Calculated properties

RbZn4As3 in P4/mmm, neutral As-on-Zn antisite (As_Zn), supercell size: 32 atoms, reference: pure elements by DFT-PBEsol => defect formation energy 1.65 eV
Hf2Zr2C3N in R-3m, neutral Zr vacancy (V_Zr), supercell size: 32 atoms, reference: pure elements by DFT (r2SCAN) => defect formation energy 8.87 eV